Computed values

GGA-PBEsol run on cubic copper(I) tetrathiophosphate (space group P-43m, no. 215) finished: K0 = 94 GPa